Calculated properties

ordered Ge0.25Si0.75 [P2/m], -0.5% uniaxial strain parallel to [100] by GFN1-xTB (tight binding) -> energy relative to the unstrained cell 0.261 meV/atom, uniaxial stress, positive in tension -0.734 GPa
Cu2 I6 Li1 Sb1 [P4/m] by PBE+D3(BJ) (remark: without LO-TO splitting) -> highest zone-center phonon frequency 293 cm-1
ordered Mo0.5W0.5C [P3m1] by PBEsol -> computed band gap 0.00 eV; vs experiment: Mo0.5W0.5C (hexagonal, P-6m2): band gap 0 eV (a metal, no gap)
I1 Ni2 P1 [Cm], (001) plane strained biaxially by +2.4% by PBE -> lattice constant a 6.678 Å, lattice constant b 3.803 Å, lattice constant c 5.988 Å, density 6.096 g/cm³, mean distance to the nearest neighbour 2.345 Å, shortest distance from I to its first shell of neighbours 2.534 Å
Co3 Ge4 Ni4 [P3m1] by PET-OMat-S (machine-learned potential) (remark: without LO-TO splitting) -> highest zone-center phonon frequency 313 cm-1
AuSbS2 [P3m1] by PBEsol -> lattice constant a 4.458 Å, lattice constant c 5.854 Å, density 6.310 g/cm³, mean distance to the nearest neighbour 2.434 Å, shortest distance from S to its first shell of neighbours 2.432 Å, longest distance from S to its first shell of neighbours 2.635 Å
Mo1 Nb1 [Cmmm], (100) plane strained biaxially by -1.5% by PBE -> volume 16.5 Å³/atom
Co1 Rh1 [R-3m] by PBE -> density of states within about 0.4 eV of the Fermi level 1.453 states/eV per atom, largest spin moment on one atom 1.736 μB